formula & symmetry & case & method & remark & result \\
\hline
o-hafnia & No. 29 & F$_\text{O}$–Ti$_\text{Hf}$ complex, charge -1, spin 1, on the O site with 3 Hf at a mean 2.10 Å, about C1 symmetry, nucleus: O with 3 Hf at 2.09 to 2.18 Å and 1 Ti at 2.23 Å, 2.23 Å from the atom with the most spin & hybrid DFT (HSE06) & the electron may be partly the host's own & ¹⁷O Fermi contact term 1.10 MHz; anisotropic part b of the ¹⁷O hyperfine interaction (A∥ = a$_{iso}$ + 2b) 0.85 MHz; C$_{Q}$(¹⁷O) -1.24 MHz; η$_{Q}$ 0.78; spin density integrated over the atom's Voronoi cell 0.036 electrons; atomic p spin population ρ$_{p}$ (PAW sphere) 0.005 electrons \\
hydroxylated monoclinic ZrO2(-111), with 4.5 bridging OH per nm² & - & surface O atom (bonded to 3 Zr, and to Ti of the adsorbate; 0.8 Å below the adsorbate-free surface's top heavy atom) beside the adsorbed product of the step O-H* + TiCl4 → O-TiCl3* + HCl, coverage 0.75 per nm² & r2SCAN on r2SCAN+rVV10 geometries & the product may have lower forms & Bader effective charge of oxygen in the ground state -1.33 e; atoms-in-molecules (AIM) charge on O with the core vacancy present and its charge counted -0.84 e \\
the reaction CH3CH2CCHCCHCH* → CHCHCCHC* + C2H5* on Co/Si-terminated CoSi2(110) & - & - & harmonic transition-state theory on RPBE//rev-vdW-DF2 & - & log10 of the forward rate constant in s⁻¹ at 200 °C -2.6; log10 of the forward rate constant in s⁻¹ at 300 °C 0.1; log10 of the forward rate constant in s⁻¹ at 400 °C 2.0; base-10 logarithm of the per-site reverse rate constant in s⁻¹ at 300 °C and unit coverages 5.1 \\
niobium disilicide (NbSi$_{2}$) & No. 180 & oxygen trapped by the niobium vacancy, O coordinated by 3 Si & DFT (r2SCAN) & not checked against measurements & binding energy of interstitial oxygen to the vacancy excluding ZPE (positive for attraction) 1.59 eV; E$_{bind}$(O_i–vacancy) incl. ZPE (attraction positive) 1.59 eV \\
Al-site-doped AlP (F-43m) with 7.6×10²⁰ Zn atoms per cm³ (3.12% of that sublattice) & - & neutral dopants in a periodic supercell, undoped r2SCAN lattice parameters, without SOC & HSE06 on r2SCAN geometries & not checked against measurements & Fermi level position below the VBM in a rigid-band model of the undoped host with the same number of holes 0.134 eV; Fermi-level DOS of the undoped crystal in the rigid-band approximation (RBA) at the same hole density p 8.2e+21 per eV per cm³ \\
gaseous VCl3(NMe2) & - & name: trichloro(dimethylamido)vanadium & G0W0@ωB97X-D3(BJ)//ωB97X-D3(BJ) & not checked against measurements & negative of the energy of occupied level 13 relative to vacuum, counted from the highest, degenerate levels grouped 13.2 eV; negative of the energy of occupied level 14 relative to vacuum, counted from the highest, degenerate levels grouped 14.3 eV; negative of the energy of occupied level 15 relative to vacuum, counted from the highest, degenerate levels grouped 14.9 eV; negative of the energy of occupied level 16 relative to vacuum, counted from the highest, degenerate levels grouped 16.3 eV; negative of the energy of occupied level 17 relative to vacuum, counted from the highest, degenerate levels grouped 16.6 eV; negative of the energy of occupied level 18 relative to vacuum, counted from the highest, degenerate levels grouped 16.9 eV \\
zinc-blende SiGe & F-43m & Sn on Ge's site next to a vacancy of Si, an ordered alloy, charge +1, spin 1/2, about Cs symmetry, nucleus: Si with 4 Ge at 2.39 to 2.42 Å, 6.01 Å from the atom with the most spin, mean of 2 alike & DD-PBE0 on HSE06 geometries & sensitive to the k-mesh; the isotropic part lacks core polarization & ²⁹Si Fermi contact term -2.90 MHz; anisotropic ²⁹Si hyperfine constant b (A∥ = a + 2b) -3.04 MHz \\
rutile SnO2 & P42/mnm & Al on Sn's site next to Al on Sn's site, charge 0, spin 1, about C1 symmetry, nucleus: Sn with 6 O at 2.06 to 2.10 Å, 3.54 Å from the atom with the most spin & hybrid DFT (HSE06) & the isotropic part lacks core polarization & isotropic ¹¹⁹Sn hyperfine coupling constant A$_{iso}$ 14.9 MHz; anisotropic ¹¹⁹Sn hyperfine coupling constant b (A∥ = a + 2b) -0.41 MHz \\
gas-phase ethyl/chloride exchange between CpRu(CO)2(C2H5) and TiCl$_{4}$, forming CpRu(CO)2Cl and Ti(C$_{2}$H$_{5}$)Cl$_{3}$ & - & - & PBE0-D3(BJ)//ωB97X-D3(BJ) & not checked against measurements & 298 K activation enthalpy for the singlet channel measured from the separated-reactant asymptote 128.6 kJ/mol \\
interstitial hydrogen in amorphous indium tin zinc oxide (In:Sn:Zn = 1:1:1) & - & 150-atom cell, configuration 5 & HSE06 (relaxed in HSE06) & a learned potential made the glass; the activation energy is too high, to judge by measurements on In-Ga-Zn oxides & long-range migration barrier from the lowest-energy site, charge state +1 1.49 eV \\
dissociation step Al(N(CH$_{3}$)$_{2}$)2F(ad) → Al(N(CH$_{3}$)$_{2}$)2(ad) + F(ad) on the Al/Ru-terminated RuAl(110) slab & - & - & optB88-vdW//rev-vdW-DF2 & this method puts whole depositions too far uphill & reaction energy for separately adsorbed reactants and products 1.11 eV \\
silicon (Si) & No. 227 & As on an interstitial site at the Shockley partial with a 90° angle between Burgers vector and dislocation line, Burgers vector 1/6⟨112⟩, line along ⟨110⟩, glide plane (111), core structure: glide set, with the double-period reconstruction, one defect per 15.4 Å of line & HSE06 on r2SCAN geometries & not checked against measurements & most stable charge state at the dislocation core with the Fermi level at mid-gap 0.00 e; most stable charge state in the bulk with the Fermi level at mid-gap 0.00 e; core-site defect level (+1/0) above bulk E$_{v}$ 0.37 eV; Fermi level above the bulk VBM at which the defect in the bulk changes between charge states +3 and 0 0.36 eV; Fermi level above the bulk VBM at which the defect in the bulk changes between charge states 0 and -1 0.81 eV \\
the product complex of the gas-phase protolysis Rh(acac)(cod) + (CH3)3CNH2 → Rh((CH3)3CNH)(cod) + Hacac & - & singlet; Hacac: acetylacetone (enol), acac: acetylacetonate, cod: 1,5-cyclooctadiene & ωB97X-D3(BJ) & - & d(Rh–O) for the bond broken by the reaction 2.19 angstrom; Mayer bond order of the Rh–O bond broken in the reaction 0.16; d(H–N) for the bond broken by the reaction 3.99 angstrom; Mayer bond order of the H–N bond broken in the reaction 0.00; Rh–N distance (bond formed in the reaction) 2.00 angstrom; Rh-N Mayer bond order (bond formed by the reaction) 0.62 \\
α-gallium(III) oxide & - & B$_\text{Ga}$ defect, q = +4, B displaced from the lattice site after relaxation & hybrid DFT (HSE06) & - & shortest B–O distance among the neighbors of B and of its initial site 1.40 angstrom; d(B–O) for the 2nd closest O neighboring B or its starting site 1.45 angstrom; interatomic distance from B to its 3rd nearest O among the neighbours of B and of its original site 1.46 angstrom; B–O distance (4th nearest O among the neighbors of B and of its original site) 1.65 angstrom; shortest B–Ga distance among the neighbors of B and of its initial site 2.43 angstrom; B–O distance (5th to 6th nearest O among the neighbors of B and of its initial site) 2.45 angstrom \\
diamond (carbon) & - & Cl$_\text{C}$ defect, total magnetic moment 2 μB for q = +1 and 3 μB for q = 0 & hybrid DFT (HSE06) & the spin is unsure; such energies were too low in their lab check & E$_{em}$^vert (e⁻ capture, initial q = +1) 1.79 eV; vertical defect-to-conduction-band transition energy, initial charge 0 3.35 eV; vertical transition energy for radiative hole capture, initial charge state 0 1.94 eV; optical ionization energy (vertical) for hole detrapping from charge +1 3.50 eV \\
reactant complex of the gas-phase abstraction Rh(EtCp)(chd) + CH3 → Rh(cyclo[C(CHCH3)CHCHCHCH])(chd) + CH4 & - & doublet; chd: 1,3-cyclohexadiene & ωB97M-V//ωB97X-D3(BJ) & not checked against measurements & 298 K enthalpy referenced to the isolated reactants -5.2 kJ/mol \\
amorphous SiO$_{2}$ with 4.1 Si-CH$_{3}$ per nm² & - & one impact of a neutral 25 eV Kr atom, incident along the normal, aimed at a point 0.1 Å from the highest Si atom, on a line that passes 1.28 Å from H 1.7 Å above the top and 1.40 Å from C 0.8 Å above the top, slab at 0 K, at the moment of the greatest force on the projectile & PBEsol on r2SCAN geometries & not checked against measurements; one trajectory, not a mean; a learned potential made the glass & potential energy V (zero for the slab at rest with the projectile far away) 10.80 eV \\
gaseous Ir(hfac)(C2H4) & - & name: (ethylene)(hexafluoroacetylacetonato)iridium & binary-encounter-Bethe (BEB) theory on G0W0 levels//ωB97X-D3(BJ) & not checked against measurements & σ$_{ion}$ (total, electron impact, 8 eV) 0.0317 Å²; σ$_{ion}$ (total, electron impact, 10 eV) 0.884 Å²; σ$_{ion}$ (total, electron impact, 12 eV) 2.22 Å²; σ$_{ion}$ (total, electron impact, 15 eV) 4.55 Å²; σ$_{ion}$ (total, electron impact, 20 eV) 9.69 Å²; σ$_{ion}$ (total, electron impact, 30 eV) 18.8 Å² \\
amorphous 3:2:1 indium-gallium-zinc oxide & - & O atom (bonded to 1 In, 2 Ga and 1 Zn; 2.81 Å from the defect) at interstitial H (charge -1; as H on metal; nearest metals In at 1.8 Å, Zn at 2.1 Å, Ga at 2.7 Å, Zn at 3.1 Å and Ga at 3.5 Å) & LAK on r2SCAN geometries & such values missed their lab check; a learned potential made the glass; usually not the lowest form at this charge & ¹⁷O quadrupolar coupling constant C_Q -2.88 MHz \\
O-covered Mo(110) (0.50 ML, threefold sites, 2×1) & - & surface Mo atom (bonded to O and 10 Mo, and to Cl of the adsorbate; 1.1 Å below the adsorbate-free surface's top heavy atom) beside intact adsorbed MoOCl4, adsorbate coverage of 0.89 per nm² & r2SCAN+rVV10 & partly dissociated, with a bond stretched by over 18%; at best metastable, as a reacted form is lower & Mo-O bond distance 2.06 angstrom; minimum bond distance r$_{min}$(Mo–Mo) 2.65 angstrom; maximum Mo–Mo bond length 3.20 angstrom; d(Mo–Cl_ads) 2.50 angstrom \\
Al(CH3CH(CH2)CH3)2(hfac) adsorbed on Al/Cu-terminated θ-CuAl2(101) & - & hfac: hexafluoroacetylacetonate & rev-vdW-DF2 & this method missed its lab check; the surface itself rearranges & E$_{ads}$ (negative if bound) -1.89 eV; formation energy w.r.t. Al(s) + CH$_{4}$(g) + H$_{2}$O(g) + HF(g) + H$_{2}$(g) 11.15 eV \\
gallium antimonide (GaSb) & No. 216 & oxygen on the antimony sublattice at the Sb-core 30° Shockley partial dislocation, Burgers vector 1/6⟨112⟩, line along ⟨110⟩, glide plane (111), core structure: glide set, with its core atoms paired along the line, one defect per 17.3 Å of line & DFT (r2SCAN) & - & d$_{NN}$(O) at the dislocation core, q = -1 1.97 angstrom; Löwdin atomic charge of O at the dislocation core (defect charge state -1) -0.68 e; distance of the lowest-energy site from the dislocation core centre, charge state -1 1.3 angstrom; excess Voronoi volume of its most stable site in the clean dislocation core, for charge state -1 8.0 % \\
hexagonal La2O3 & P-3m1 & Zr on La's site next to interstitial O, charge 0, spin 1/2, about Cs symmetry, nucleus: Zr with 5 O at 2.01 to 2.13 Å, part of the defect, 3.33 Å from the atom with the most spin & hybrid DFT (HSE06) & this charge is never the stable one; the isotropic part is numerically unsure by about 3 MHz; the isotropic part lacks core polarization & isotropic component of the ⁹¹Zr hyperfine tensor 3.30 MHz \\
monolayer of WSe2 & - & one impact of a neutral 25 eV Ar atom, incident along the normal, aimed at a point 0.1 Å from the middle of the widest gap between the top atoms, on a line that passes 1.81 Å from Se at the top and 1.94 Å from Se at the top, slab at 0 K, at the moment of the greatest force on the projectile & r2SCAN+rVV10 on r2SCAN geometries & not checked against measurements; one trajectory, not a mean & potential energy V (zero for the slab at rest with the projectile far away) 11.93 eV \\